First-principles data

We ran PBEsol on the V_O× defect (next to 2 Ti) in TiBaO3 in Pm, monoclinic (supercell size: 30 atoms) and found that its mean outward displacement of first-shell atoms from the defect site is 0.148 Å and its maximum host-atom displacement Δr_max is 0.167 Å.

When the P_Ga× defect in AlGa2PAs2 in Imm2, orthorhombic (supercell size: 30 atoms) is calculated with PBE, the mean outward displacement of first-shell atoms from the defect site is 0.050 Å and the maximum host-atom displacement Δr_max is 0.062 Å.